{"formula": "Ni", "sg": "I4/mmm", "xc": "DFT-LDA", "remark": "doubtful: it includes the strain energy of another functional's geometry", "energy relative to the fcc structure [meV/atom]": 89.84}
{"formula": "body-centered cubic Ir", "xc": "DFT-LDA", "remark": "doubtful: it includes the strain energy of another functional's geometry", "energy relative to the fcc structure [meV/atom]": 696.5}
{"formula": "hcp Cu", "sg": "P6₃/mmc", "xc": "GFN1-xTB (tight binding)", "energy relative to the fcc structure [meV/atom]": 1.04}
{"formula": "2H-Au", "case": "initial structure: hcp", "xc": "EAM (force field)", "energy relative to the fcc structure [meV/atom]": 1.05}